Simulation summary

When the reaction hfac* + NH3* → Hhfac* + NH2* on Rh(100) (Hhfac: hexafluoroacetylacetone (enol), hfac: hexafluoroacetylacetonate) is calculated with optB88-vdW//rev-vdW-DF2 (remark: the same calculation in rev-vdW-DF2 missed its lab check; a lower minimum lies just before the saddle), the activation barrier with respect to the separately adsorbed reactants is 0.73 eV. When the reaction Hf(N(CH3)2)3(NH2)(Cp)* + H* → Hf(N(CH3)2)2(NH2)(Cp)* + HN(CH3)2* on Hf/N-terminated HfN(100) is calculated with RPBE//rev-vdW-DF2 (remark: a much lower path may exist), the activation barrier with respect to the separately adsorbed reactants is 1.84 eV. When the ALD surface step MoO$_{2}$Cl$_{2}$* + B* → MoO$_{2}$Cl* + BCl* on Mo(321) with 16.2 nm⁻² of preadsorbed B (supercell area of 1.11 nm²) is calculated with optB88-vdW//rev-vdW-DF2 (remark: the same calculation in rev-vdW-DF2 missed its lab check on clean surfaces' barriers; it may split as it lands; the barrier may be far too high, as the path may not begin at the reactant's lowest pose; the surface itself rearranges; the layer rearranges into a higher form than its reference, and a lower one may exist; the search may have missed a lower arrangement of the layer), the activation barrier with respect to the separately adsorbed reactants is 1.40 eV. We ran rev-vdW-DF2 on NH$_{3}$* + Cl* -> NH$_{2}$* + HCl* on Al/Cu-terminated η2 CuAl (001) (lattice parameters b < c < a) (remark: this method missed its lab check; a lower minimum lies just before the saddle) and found that its activation barrier with respect to the separately adsorbed reactants is 1.75 eV. We ran optB88-vdW//rev-vdW-DF2 on the reaction Ru(cymene)(chd)* + O* → Ru(cyclo[C(C(CH3)2)CHCHC(CH3)CHCH])(chd)* + OH* on Ru(0001) precovered with 7.5 O per nm² (1.59 nm² cell, chd: 1,3-cyclohexadiene, cymene: p-cymene) (remark: the same calculation in rev-vdW-DF2 missed its lab check on clean surfaces' barriers; includes a transfer of charge that depends on the cell, and is probably overstated) and found that its activation barrier with respect to the separately adsorbed reactants is 0.90 eV. We ran rev-vdW-DF2 on the reaction Ni(acac)2* + H* → Ni(acac)* + Hacac* on Ni/Si-terminated NiSi(111) precovered with 2.6 H per nm² (1.54 nm² cell, Hacac: acetylacetone (enol), acac: acetylacetonate) (remark: this method missed its lab check on clean surfaces' barriers; the layer rearranges into a higher form than its reference, and a lower one may exist; the barrier may be far too high, as the path may not begin at the reactant's lowest pose; only an estimate, as no saddle converged) and found that its activation barrier with respect to the separately adsorbed reactants is 1.59 eV. When the reaction Ti(CH$_{3}$)Cl$_{3}$* + Al* → Ti(CH$_{3}$)Cl$_{2}$* + AlCl* on Al-terminated Al$_{3}$Ti(110) precovered with 17.1 Al per nm² (supercell area of 1.4 nm²) is calculated with optB88-vdW//rev-vdW-DF2 (remark: the same calculation in rev-vdW-DF2 missed its lab check on clean surfaces' barriers; the surface itself rearranges; the layer rearranges into a higher form than its reference, and a lower one may exist; the program warned about an electronic state; the barrier may be too low, as DFT didn't follow the whole path; DFT didn't follow the whole path), the activation barrier with respect to the separately adsorbed reactants is 0.21 eV. We ran r2SCAN+rVV10//rev-vdW-DF2 on the reaction Co(tmeda)Cl2* + Si* → Co(tmeda)Cl* + SiCl* on Co/Si-terminated CoSi2(110) (tmeda: tetramethylethylenediamine) (remark: the same calculation in rev-vdW-DF2 missed its lab check) and found that its activation barrier with respect to the separately adsorbed reactants is 0.08 eV. When the surface reaction MoBr$_{4}$* + SiH$_{3}$* → MoBr$_{3}$* + SiH$_{3}$Br* on the mixed Mo/Si-terminated (110) surface of tetragonal MoSi$_{2}$ is calculated with RPBE//rev-vdW-DF2, the activation barrier with respect to the separately adsorbed reactants is 0.70 eV. When the reaction Ir(hfac)(CO)2* + H* → Ir(CO)2* + Hhfac* on Ir(100) (Hhfac: hexafluoroacetylacetone (enol), hfac: hexafluoroacetylacetonate) is calculated with RPBE//rev-vdW-DF2 (remark: the saddle is only one stage's, and another may be higher; the barrier may be too low, as DFT didn't follow the whole path; DFT didn't follow the whole path), the activation barrier with respect to the separately adsorbed reactants is 0.87 eV. We ran optB88-vdW//rev-vdW-DF2 on the step Al(C$_{2}$H$_{5}$)$_{3}$I* + Cu* -> Al(C$_{2}$H$_{5}$)$_{2}$I* + Cu(C$_{2}$H$_{5}$)* over Al/Cu-terminated θ CuAl$_{2}$(101) (remark: the same calculation in rev-vdW-DF2 missed its lab check; a lower path, on which other bonds change too, may exist; only an estimate, as no saddle converged) and found that its activation barrier with respect to the separately adsorbed reactants is 0.59 eV. We ran optB88-vdW//rev-vdW-DF2 on the reaction HfI$_{4}$* + SiH$_{3}$* → HfI$_{3}$* + SiH$_{3}$I* on HfSi(210) with Si termination (axis convention b < c < a) (remark: the same calculation in rev-vdW-DF2 missed its lab check) and found that its activation barrier with respect to the separately adsorbed reactants is 0.54 eV. When the reaction TaHCp2(NH)* + H* → TaCp2(NH)* + H2* on N-terminated ε-TaN(10-11) is calculated with optB88-vdW//rev-vdW-DF2 (remark: the same calculation in rev-vdW-DF2 missed its lab check; the barrier may be far too high, as the path may not begin at the reactant's lowest pose; the path's real top is probably higher; probably too high; only an estimate, as no saddle converged; a reactant or product has no intact minimum), the activation barrier with respect to the separately adsorbed reactants is 1.85 eV. When the reaction H2* + F* → HF* + H* on Al/Ru-terminated RuAl(110) is calculated with RPBE//rev-vdW-DF2 (remark: DFT didn't follow the whole path; the saddle is mainly another motion than the bond's breaking), the activation barrier with respect to the separately adsorbed reactants is 0.77 eV. When the reaction step from WCl$_{5}$* and AlH$_{3}$* to AlH$_{3}$Cl* and WCl$_{4}$* on the W(110) facet is calculated with RPBE//rev-vdW-DF2 (remark: close to its periodic image, so may depend on the cell's size; only an estimate, as no saddle converged), the activation barrier with respect to the separately adsorbed reactants is 0.17 eV. We ran r2SCAN+rVV10//rev-vdW-DF2 on Ti(CH$_{3}$)Cl$_{3}$* + H* → Ti(CH$_{3}$)Cl$_{2}$* + HCl* on Si-terminated C54-TiSi$_{2}$(111) at a precoverage of 17.6 H/nm² (supercell area of 1.36 nm²) (remark: the same calculation in rev-vdW-DF2 missed its lab check on clean surfaces' barriers; the surface itself rearranges; the layer rearranges into a higher form than its reference, and a lower one may exist; it may split as it lands; the layer has a lower arrangement that the search missed; the barrier may be far too high, as the path may not begin at the reactant's lowest pose; the search may have missed a lower arrangement of the layer; may include a further rebuilding of the surface) and found that its activation barrier with respect to the separately adsorbed reactants is 3.28 eV.